Simulation summary

Task: estimate the r2SCAN meta-GGA result for Ca₈Ir₂Zn in Cm, #8.
Answer: ⟨V_Bader⟩(Ca) 19.1 Å³, ⟨V_Bader⟩(Ir) 58.6 Å³ and ⟨V_Bader⟩(Zn) 58.4 Å³

Q: What does r2SCAN meta-GGA give for LuGa₂ in Imma, #74?
A: The gallium 4p occupation number per atom is 2.2 and the occupied Ga 4p band centre relative to EF is -3.42 eV.

Task: estimate the r2SCAN+rVV10 result for AgPbI₃ in Cmc2₁, #36.
Answer: zz component of the Ag electric-field-gradient tensor in its principal axis system -1.61 ×10²¹ V/m², quadrupole asymmetry parameter for silver 0.41, zz component of the Pb electric-field-gradient tensor in its principal axis system -5.53 ×10²¹ V/m² and quadrupole asymmetry parameter for lead 0.59

Task: estimate the r2SCAN+U result for TmCrO₄ in I4₁22, #98.
Answer: stiffness coefficient c11 249 GPa, stiffness coefficient c12 74.1 GPa, stiffness coefficient c13 97.5 GPa, stiffness coefficient c33 337 GPa, stiffness coefficient c44 55.5 GPa and stiffness coefficient c66 21.4 GPa